crystal & symmetry & case & theory & remark & ⁹¹Zr Fermi contact term A_iso [MHz] \\
\hline
ordered Hf0.5Zr0.5O2 & Pc, No. 7 & complex of C replacing O and Sc replacing Hf (CO–ScHf), polar orthorhombic phase, Hf and Zr in alternate (001) planes, charge +2, spin 1/2, on the O site with 1 Hf and 2 Zr at a mean 2.11 Å, about C1 symmetry, nucleus: Zr with 7 O at 2.09 to 2.26 Å, 3.21 Å from the atom with the most spin & r2SCAN on HSE06 geometries & the isotropic part is numerically unsure by about 3 MHz; the isotropic part lacks core polarization; in a test radical the isotropic part was over 25% off the all-electron value & -15.2 \\
zircon-type ZrSiO4 & - & complex of F replacing O and Y replacing Zr (FO–YZr), charge +1, spin 1/2, about C1 symmetry, nucleus: Zr with 8 O at 2.07 to 2.31 Å, 2.2 Å from the atom with the most spin & DD-PBE0 on HSE06 geometries & the isotropic part is numerically unsure by about 3 MHz; the isotropic part lacks core polarization & 10.6 \\
monoclinic zirconium dioxide & P2_1/c, No. 14 & Bi replacing Zr (BiZr), charge 0, spin 1/2, about C1 symmetry, nucleus: Zr with 7 O at 2.05 to 2.28 Å, 3.95 Å from the atom with the most spin & DD-PBE0 on HSE06 geometries & this charge is never the stable one; the isotropic part is numerically unsure by about 3 MHz; the isotropic part lacks core polarization & -4.13 \\